Calculated properties

## Pnma NiSi(001) on Pnma SrIn2O4(101), fit 4
r2SCAN+rVV10 results
remark: this method failed a lab check: work of separation
work of separation per unit area: 2.30 J/m^2

## F-43m CdS(110) on Cmcm Sr2Ta2O7(010)
r2SCAN+rVV10 results
work of separation per unit area: 0.829 J/m^2
d_min (film–substrate): 2.34 Å
interface dipole potential step ΔV: 1.17 eV

## rhombohedral Bi(01-12)/cubic ScPt3(111), fit 4
r2SCAN+rVV10 results
work of separation per unit area: 1.98 J/m^2
d_min (film–substrate): 2.74 Å
work function of Bi minus that of ScPt3: -0.859 eV

## hexagonal Tb(0001)/hexagonal GaN(0001)A
r2SCAN+rVV10 results
remark: this method failed a lab check: work of separation
work of separation per unit area: 3.76 J/m^2